Task: estimate the r²SCAN result for Cd substituting for Al in ZnAlAsS in R3m (1 in 16).
Answer: a-axis length 3.934 Å, unit-cell parameter c 19.18 Å, ⟨d_NN⟩ (dopant site, 4-fold coordination) 2.557 Å and relative change in mean atomic volume 0.703 %

Task: estimate the vdW-DF result for TiRh4Zn2Al in P4/mmm.
Answer: N(E) within ~0.4 eV of E_F 0.261 states/eV per atom

Q: What does PET-MAD-S 1.6 (machine-learned potential) give for Hg replacing In (site 3 of 4) in In4Ga3As7 in Cm (substitution level 1/12)?
A: The energy of substitution is 1.22 eV.

Task: estimate the GGA-PBEsol result for Zr2TiGeO8 in Imm2.
Answer: formation energy per atom -2.88 eV/atom

Task: estimate the MACE-MPA-0 (machine-learned potential) result for a neutral Al-on-Cu antisite in Pt4Cu2Al9 in P-1 (30-atom cell, from the pure elements).
Answer: formation energy E_f 1.10 eV

Task: estimate the r2SCAN+rVV10 result for In15Ga9Te12AsSe11 in P31m (remark: doubtful: the moment doesn't fit the electron count, so bands are partly filled on this k-mesh).
Answer: highest spin moment of any atom 0.124 μ_B

Q: What does r²SCAN give for Ir substituting for Co in Ca2CoNiN2 in Pmmm (1 in 4) (remark: doubtful: the cells may be in different spin or electronic states, so their differences needn't come from the stated change)?
A: The a-axis length is 3.609 Å, the length of lattice vector b is 3.513 Å, the unit-cell parameter c is 7.069 Å, the ⟨d_NN⟩ (dopant site, 2-fold coordination) is 1.881 Å and the relative change in mean atomic volume is 2.860 %.

Task: estimate the r2SCAN+SOC result for a neutral Zr-on-Cu antisite defect in Zr3CuAl3Si2 in P31m (54-atom host supercell, chemical potentials taken from the elemental phases) (remark: doubtful: it includes the strain energy of another functional's geometry).
Answer: formation energy E_f 3.48 eV

Q: What does PET-MAD-S 1.6 (machine-learned potential) give for CuBiSF2 in Cmcm?
A: The average volume per atom is 17.5 Å³/atom.

Q: What does HSE give for Mn replacing Mg in MgCu2Zn4 in I4/mmm (substitution level 1/4) (remark: doubtful: it includes the strain energy of another functional's geometry)?
A: The energy of substitution is 0.16 eV.

Q: What does r²SCAN give for the (0001) HfPd3 surface in R-3m (18.3 Å thick layer)?
A: The N(E) within ~0.2 eV of E_F is 0.138 states/eV per atom.

Task: estimate the PBEsol+SOC result for the (110) IrCo2Ga surface in F-43m (4.1 Å thick layer).
Answer: N(E) within ~0.2 eV of E_F 1.383 states/eV per atom, highest spin moment of any atom 1.871 μ_B and max. abs. orbital moment on a single atom 0.116 μ_B

Q: What does HSE give for RbAuZnS2 in C2/m?
A: The calculated widest gap in the density of states around E_F is 2.737 eV and the calculated electronic gap between occupied and empty levels is 2.737 eV.

Q: What does r2SCAN+SOC give for Zn substituting for In in Ca2Au3InGa4 in P-4m2 (1 in 4) (remark: doubtful: it includes the strain energy of another functional's geometry)?
A: The energy of substitution is 0.03 eV.

Q: What does HSE give for a neutral O vacancy (3-fold site) in YWO4 in Cmmm (24-atom cell)?
A: The N(E) within ~0.4 eV of E_F is 0.106 states/eV per atom.

Q: What does MACE-MPA-0 (machine-learned potential) give for CaSn2Te3 in P-3m1 (remark: without LO-TO splitting)?
A: The maximum zone-center phonon frequency (no LO-TO splitting) is 179 cm^-1.